HSE06 run on β-Si3N4 in P6_3/m, no. 176, Cr-on-Si substitution, charge +1, spin 1/2, about Cs symmetry, nucleus: Si with 4 N at 1.72 to 1.76 Å, 2.96 Å from the atom with the most spin, mean of 2 alike (remark: the isotropic part lacks core polarization) finished: isotropic part of the ²⁹Si hyperfine tensor = -18.9 MHz, axial spin-dipolar term b of the ²⁹Si A-tensor (A∥ = a_iso + 2b) = -1.80 MHz